1. RbFe(SeO4)2 (space group P321): r²SCAN+U electron density of states mass 22 m_e, effective density of conduction states at 300 K 2.7e+21 per cm³, distance to the next conduction band of its spin 0.00 eV, distance to the conduction bottom of the other spin 1.69 eV, hole mass 4.3 m_e, hole density of states mass 4.6 m_e
2. Rb2SnS3 (space group C2/m): r²SCAN+rVV10 energy above hull 0.0 meV/atom, cohesive energy 3.51 eV/atom, density 3.31 g/cm³, formation energy with spin-orbit coupling -1.114 eV/atom
3. YPt4Al (space group Cmmm): DFT-r2SCAN formation energy -1.1 eV per atom
4. LaMnInS3 (space group P21/m): r²SCAN+rVV10 shifted to the HSE06 gap calculated onset above band gap 0.22 eV, onset of direct absorption at 10 per μm 2.85 eV, direct absorption at 589 nm 0.00 per μm, efficiency of an ideal solar cell 0.5 μm thick by direct absorption 9.8 %
5. Ba2Cu2O5 (space group Pbam): DFT-HSE06 calculated band gap 0.0 eV
6. Mg8Pd2Sn (space group Imm2): DFT-r2SCAN volume 20 Å³ per atom
7. SrLa8Ir5 (space group C2/m): DFT-r2SCAN volume 34 Å³ per atom
8. calcium diazenide (space group C2/c): DFT-r2SCAN states at the Fermi level 0.17 per eV per atom
9. Al2SbAs (space group P-4m2): r²SCAN+rVV10 electron mass (in the ab plane) 0.21 m_e, electron mass (along c) 0.26 m_e
10. NaBa2AcSe4 (space group P2/m): r²SCAN+rVV10 calculated least direct gap with spin-orbit coupling 1.73 eV
11. LaPd2H3 (space group Cc): DFT-r2SCAN mean electron effective mass 0.67 electron masses
12. BaPt2GaGe (space group P4/nmm): DFT-r2SCAN electrons per atom (filled shells, Ba 5p) 5.9, band centre from the Fermi level (filled shells, Ba 5p) -13.30 eV, electrons per atom (filled shells, Pt 5d) 9.1, band centre from the Fermi level (filled shells, Pt 5d) -3.46 eV, electrons per atom (filled shells, Ga 4s) 1.4, band centre from the Fermi level (filled shells, Ga 4s) -6.29 eV